Calculations on a neutral gallium-on-magnesium antisite in Mg3Ru2Ga3 (P-62m) (24-atom cell) with HSE06 yield a DOS within ~0.4 eV of E_F of 0.376 states/eV per atom.

With r²SCAN+rVV10, we obtain for Ca4Co8Ga11Ge (Imm2) a DOS within ~0.4 eV of E_F of 0.609 states/eV per atom.

With HSE06, we obtain for a neutral sulfur monovacancy (site 2 of 2) in La4PtSeS2 (P2/m) (32-atom cell) a DOS within ~0.4 eV of E_F of 0.599 states/eV per atom.

Calculations on Nb substituting for Sc in ScIrCoGa (F-43m) (1 in 8) with PBEsol yield a DOS within ~0.4 eV of E_F of 0.444 states/eV per atom, an electron spin polarization in an energy window around E_F of 21.97 %, a net spin magnetization integrated over the cell of 1.914 Bohr magnetons and a maximum local spin moment of 0.316 Bohr magnetons.

Calculations on a neutral copper-on-titanium antisite in ZrTiPd2Cu2Al2 (P-4m2) (32-atom cell) with r²SCAN+D3(BJ) yield a DOS within ~0.4 eV of E_F of 0.464 states/eV per atom.

With PBEsol, we obtain for a neutral oxygen monovacancy in CeZnPO (R-3m) (32-atom cell) a DOS within ~0.4 eV of E_F of 1.691 states/eV per atom, an electron spin polarization in an energy window around E_F of 66.34 %, a net spin magnetization integrated over the cell of 8.358 Bohr magnetons and a maximum local spin moment of 0.770 Bohr magnetons.

Calculations on Cd substituting for Al in Sc2RuAl3 (P63/mmc) (16.7% Cd) with HSE06 (remark: doubtful: the average over energy may be far from the value at the Fermi level itself, and can even change the other way) yield a DOS within ~0.4 eV of E_F of 0.454 states/eV per atom.

With PBEsol, we obtain for gallium-site germanium in ScRu2Ga2 (P4/mbm) (1 in 12) a DOS within ~0.4 eV of E_F of 0.434 states/eV per atom.